Calculated properties

Compound  Space group  Functional  Volume [Å³/atom]
InZnH3  Pm-3m  GGA-PBE  11.6